{"formula": "Si", "case": "substitutional thallium", "xc": "DD-RSH-CAM", "r_min(Tl–Si), charge state q = +1 [Å]": 2.52, "displacement of Tl from the lattice site in charge state +1 [Å]": 0.13, "r_min(Tl–Si), charge state q = 0 [Å]": 2.51, "displacement of Tl from the lattice site in charge state 0 [Å]": 0.09, "r_min(Tl–Si), charge state q = -1 [Å]": 2.51, "displacement of Tl from the lattice site in charge state -1 [Å]": 0.03}
{"formula": "amorphous InGaZnO4 of low density (5.24 g/cm³)", "case": "13 O atoms (those within 4 Å of the defect) at interstitial H (charge -1; as H on metal; nearest metals In at 1.8 Å, In at 1.9 Å, Zn at 2.6 Å, Ga at 2.8 Å and In at 3.4 Å)", "xc": "r²SCAN", "remark": "not checked against measurements; a learned potential made the glass; usually not the lowest form at this charge; includes a lasting rearrangement of the glass; without the cell's charged background, about 0.2 eV higher per unit of positive charge", "mean initial-state O 1s core-level shift (CLS) in binding energy vs. the same atoms without the defect [eV]": -0.08}
{"formula": "OH-covered a-SiO2 with 4.1 OH nm⁻²", "case": "reaction O-H* + AlCl3 → O-AlCl2* + HCl (first ligand exchange), surface supercell of 1.45 nm²", "xc": "r²SCAN+rVV10", "remark": "not checked against measurements; one patch of a glass that a learned potential made", "energy of adsorption before reaction, with negative values for bound states [eV]": -1.90, "reaction energy ΔE, separated reactants → separated products [eV]": -0.94, "reaction energy at the most stable site found, from separated reactants to separated products [eV]": -1.38, "reaction energy from separated reactants to adsorbed products, before desorption [eV]": -1.26, "desorption energy of the gaseous product [eV]": 0.32}
{"formula": "gas-phase dissociative electron attachment e⁻ + HfCl3(NEtMe) → HfCl3⁻ + NEtMe", "xc": "B2GP-PLYP-D3(BJ)//ωB97X-D3(BJ)", "remark": "not checked against measurements", "thermochemical threshold at 0 K [eV]": 3.02}
{"formula": "Cu", "sg": "#225", "case": "(210) slab, off-cut from (110), not reconstructed", "measured": "Cu (Fm-3m): mean surface energy = 1.65 J/m² (solid-vapour)", "xc": "r²SCAN+rVV10 on rescaled PBEsol geometries", "remark": "not checked against measurements", "E_surf [J/m²]": 2.18}
{"formula": "initially clean β-Si3N4(10-10) surface with 2 N replaced by 3 O at each of 6.0 sites per nm²", "case": "reaction 2 N(surface) + 3/2 O2(g) → 3 O(surface) + N2(g), cell area 1.32 nm²", "xc": "HSE06//r²SCAN+rVV10", "remark": "not checked against measurements; the slab may be too thin", "mean differential reaction energy over the range from zero to this coverage [eV]": -10.81}
{"formula": "OSG network (SiCOH) of composition Si30C10O55H30 with a third as many CH3 groups as silicon atoms", "case": "reaction Si-O + H2O → Si-OH + H-O of one molecule with one Si-O bond, one representative site, d(Si–O) = 1.6 Å, ∠Si–O–Si = 145°, attacked Si bound to 4 O, leaving O to 2 Si", "xc": "r²SCAN on r²SCAN+rVV10 geometries", "remark": "not checked against measurements; the glass is a bond-switching model", "reactant complex energy with respect to the isolated molecule and the empty glass [eV]": -0.21}
{"formula": "cubic BAs", "case": "chromium interstitial defect, charge state 0, 1×10²⁰ defects per cm³", "xc": "PBEsol (partly with r²SCAN force constants) + T-matrix and Boltzmann transport", "remark": "the same calculation in r2SCAN missed its lab check; from a small supercell, whose images affect the defect strongly", "phonon thermal conductivity at room temperature including only the defect's force-constant perturbation and not its mass [W m-1 K-1]": 122}
{"formula": "amorphous In-Ga-Zn oxide (In:Ga:Zn = 1:3:6)", "case": "O atom (neighbours Ga at 1.85 Å (which has 4 O), Ga at 1.85 Å (4 O), Zn at 2.02 Å (3 O); 3.46 Å from the defect) at an O vacancy (charge 0; the missing O was bonded to 1 Ga and 2 Zn; nearest metals Ga at 1.5 Å, Zn at 1.6 Å, Zn at 2.6 Å, Ga at 2.9 Å and Zn at 3.7 Å)", "xc": "r²SCAN", "remark": "not checked against measurements; a learned potential made the glass; includes a lasting rearrangement of the glass; with the core hole its sign may differ", "O 1s binding energy shift in the initial-state approximation, relative to the O mean in the pristine film [eV]": -0.30, "initial-state O 1s core-level binding energy shift relative to the same atom in the defect-free structure [eV]": -0.90}
{"formula": "Ge(100)-(2×1):Br with one Br per dimer atom", "case": "etch step (*Ge)2(*GeBr)GeBr + Br2(g) → (*Ge)2GeBr2 + *GeBr2 (Br2 breaking the Ge-Ge dimer bond), in-plane cell area of 1.28 nm²", "xc": "transition-state theory on RPBE//r²SCAN+rVV10", "remark": "r2SCAN+rVV10 missed its lab check on barriers; a lower path may exist", "log base 10 of the number of barrier crossings per second per open site from the gas at 25 °C and 1 Torr": -19.7, "log base 10 of the number of barrier crossings per second per open site from the gas at 250 °C and 1 Torr": -10.3, "log base 10 of the number of barrier crossings per second per open site from the gas at 600 °C and 1 Torr": -5.2}
{"formula": "Ru in place of one Mo atom 2.4 Å below the Si-terminated Mo3Si(110) surface", "xc": "RPBE on rescaled rev-vdW-DF2 geometries", "remark": "the same calculation in rev-vdW-DF2 missed its lab check on pure metals", "substitution energy of Ru for Mo relative to bulk Ru and bulk Mo [eV]": 0.29, "solute segregation energy (zero at the corresponding site 4.1 Å deep, negative where this site is more stable) [eV]": -0.14}
{"formula": "perovskite LaLuO3", "case": "(001) film at +2% biaxial strain, space group P21/m", "xc": "DD-PBE0 on r²SCAN+rVV10 geometries", "remark": "not checked against measurements; 4f levels left out", "calculated band gap [eV]": 6.93}
{"formula": "amorphous Al2O3 with 7.2 OH per nm²", "case": "full inhibitor layer of N,N-dimethylaniline (bound by PhNMe2 → PhNMe2*), 1.11 nm² cell, 0.9 molecules per nm²", "xc": "r²SCAN+rVV10", "remark": "another form might fill its gaps; one patch of a glass that a learned potential made; the slab has a lower form; this layer may not form", "highest occupied state of the slab referenced to the vacuum level [eV]": -6.12, "conduction band minimum of the slab relative to vacuum [eV]": -1.51}
{"formula": "Si2N2O", "sg": "Cmc21", "case": "Al on Si's site next to a vacancy of N, charge -1, spin 1/2, about C1 symmetry, nucleus: Si with 1 O at 1.65 Å and 2 N at 1.74 to 1.77 Å, 2.99 Å from the atom with the most spin", "xc": "HSE06", "remark": "the isotropic part lacks core polarization", "eigenvalue of A(²⁹Si) closest to zero [MHz]": -603, "²⁹Si principal hyperfine coupling constant (intermediate in magnitude) [MHz]": -607, "largest-magnitude principal value of the ²⁹Si hyperfine tensor [MHz]": -702}
{"formula": "TS(SiH3N(CH3)2 + SiH4 → Si2H6 + HN(CH3)2, gas-phase silylation)", "case": "S = 0 pathway", "xc": "ωB97X-D3(BJ)", "length of the breaking Si–N bond [Å]": 1.85, "Mayer bond order of the scissile silicon–nitrogen bond": 0.76, "length of the breaking H–Si bond [Å]": 2.16, "Mayer bond order of the scissile hydrogen–silicon bond": 0.40, "interatomic distance of the nascent Si-Si bond [Å]": 3.08, "MBO of the forming Si–Si bond": 0.34}
{"formula": "AlRu", "sg": "#221", "case": "compression ∥ [100], all other σ_ij = 0", "xc": "r²SCAN", "remark": "the structure may change to another form before the highest stress; past the first instability in r2SCAN", "minimum Ru–Ru distance at maximum stress among atoms that are neighbors in the unstrained crystal [Å]": 2.09, "maximum Ru-Ru distance at maximum stress among pairs that are neighbors at zero strain [Å]": 3.56, "minimum Al–Al distance at maximum stress among atoms that are neighbors in the unstrained crystal [Å]": 2.09, "maximum Al-Al distance at maximum stress among pairs that are neighbors at zero strain [Å]": 3.56, "shortest Ru–Al bond length at peak stress among bonds present in the unstrained crystal [Å]": 2.73, "max. Ru-Al interatomic distance at max. stress (zero-strain neighbor list) [Å]": 2.73}
{"formula": "the gas-phase reaction BMe2(O2CH) → BHMe2 + CO2", "xc": "transition-state theory on CCSD(T)//PBE0-D3(BJ)", "remark": "not checked against measurements", "lg(k∞/s⁻¹) at T = 200 °C": -2.7, "lg(k∞/s⁻¹) at T = 300 °C": 0.2, "lg(k∞/s⁻¹) at T = 400 °C": 2.3}
{"formula": "YPtGe", "sg": "Pnma", "case": "r2SCAN structure, axes b < a < c", "xc": "GGA-PBEsol", "G/A (ballistic) across (111) [×10¹⁵ S/m²]": 0.480}
{"formula": "aqueous half-reaction [Cu(C3H2O4)(H2O)3] + e⁻ ⇌ [Cu(C3H2O4)(H2O)2]⁻ + H2O", "case": "ligand, in any protonation state: malonate", "xc": "ωB97M-V/C-PCM//B3LYP-D4 with no outer waters and a literature proton hydration energy", "remark": "the same calculation in ωB97M-V/SMD missed its lab check", "E⁰ vs. standard hydrogen electrode [V]": 0.05}
{"formula": "InAs", "case": "indium-site silicon", "xc": "r²SCAN+rVV10 with HSE06 band edges", "remark": "this method missed its lab check", "highest thermodynamically stable charge state [e]": 1, "lowest stable charge state [e]": 0.00}
{"formula": "zinc blende SiGe", "sg": "#216", "case": "silicon-site sulfur, ordered-alloy cell, N↑ − N↓ equivalent to 1 μB with defect charge +1 and 0 μB with defect charge 0", "xc": "HISS", "remark": "such values missed their lab check", "E_em^vert (e⁻ capture, initial q = +1) [eV]": 0.28, "vertical optical ionization energy, electron to the conduction band, initial charge state 0 [eV]": 0.34, "E_em for hole capture at q = 0 (vertical, if radiative) [eV]": 1.01, "vertical optical transition energy for hole ionization at q = +1 [eV]": 1.07}
{"formula": "amorphous HfO2 with 6.7 OH per nm²", "case": "reaction O-[C4H12NSi]* + HfI4 → O-HfI3* + [C4H12NSi]I at a full inhibitor layer of bis(dimethylamino)dimethylsilane (bound by SiMe2(NMe2)2 + H* → SiC4H12N* + C2H7N; 1.7 per nm²), less one molecule per cell,, 1.19 nm² cell, gas at 10 Pa", "xc": "transition-state theory on r²SCAN+rVV10", "remark": "not checked against measurements; one patch of a glass that a learned potential made; with estimated vibrations", "log₁₀ of the net reaction rate per surface site (s⁻¹) at 150 °C, side reactions ignored": -5.5, "log₁₀ of the net reaction rate per surface site (s⁻¹) at 250 °C, side reactions ignored": -4.8, "log₁₀ of the net reaction rate per surface site (s⁻¹) at 350 °C, side reactions ignored": -4.4}
{"formula": "isolated neutral Be–Xe diatomic system", "case": "lowest-lying state found, unrestricted orbitals", "xc": "scalar-relativistic ωB97M-V", "remark": "unlike r2SCAN's", "net number of unpaired spins at a separation of 0.45 Å": 0.00, "net number of unpaired spins at a separation of 1 Å": 0.00, "net number of unpaired spins at a separation of 1.1 Å": 0.00, "net number of unpaired spins at a separation of 1.6 Å": 0.00}
{"formula": "Rh", "sg": "#225", "case": "one oxygen atom captured by a single vacancy, nearest neighbors of O: 3 Rh", "xc": "r²SCAN", "minimum O-Rh distance [Å]": 1.99, "off-centre distance of oxygen from the closest ideal rhodium site (vacated) [Å]": 1.01}